Fe3PtPdNi (space group Pmm2); DFT-PBE; V/N: 13.1 A^3/atom
BiO₂ScTe (space group No. 107), -1% biaxial strain in the (110) plane; DFT-PBEsol; V/N: 17.6 A^3/atom